Calculated properties

triclinic HfNb$_2$O$_5$ in P$\bar{1}$; DFT-r2SCAN; total magnetic moment per atom 0.00 μ_B/atom